First-principles data

hybrid DFT (HSE06) gives a neutral P vacancy defect (site 4 of 6) in InGa4BP6 [P1] (24-atom simulation cell) (remark: doubtful) a cell spin magnetic moment of 0.250 Bohr magnetons and a maximum spin magnetic moment on a single atom of 0.036 Bohr magnetons.